First-principles data

crystal  system  functional  remark  Zr 3d5/2 binding energy (referenced to the vacuum level of the adsorbate-free surface, calibrated to one measured line) [eV]
OH-terminated m-ZrO2(-111) (4.5 bridging OH nm⁻²)  surface Zr atom (bonded to 6 O, and to Cl of the adsorbate; 1.5 Å below the adsorbate-free surface's top heavy atom; one of 2 alike) beside the adsorbed product of the step O-H* + HfCl4 → O-HfCl3* + HCl, adsorbed at a surface density of 0.75 × 10¹⁴ per cm²  r2SCAN ΔSCF on r2SCAN+rVV10 geometries  its lab check passed, but had no case like this; its calibration, in a metal, may not carry over; the product may have lower forms; less sure for a transition metal in a compound  185.97